Simulation summary

According to PBEsol, the (001) surface of NbVMo3 [Cmcm] (8.8 Å film) has a DOS near EF (about ±0.2 eV) of 0.769 states/eV per atom.

According to HSEsol, PtPd4Cu4 [I4/mmm] has a DOS near EF (about ±0.2 eV) of 0.342 states/eV per atom.

According to LDA, Sn2Al3ZnCa3 [P-62m] has a DOS near EF (about ±0.2 eV) of 0.389 states/eV per atom.

At the HSE06 level, the Al4InRh5 (110) surface [P4/mmm] (8.4 Å thin film) shows a DOS near EF (about ±0.2 eV) of 0.281 states/eV per atom.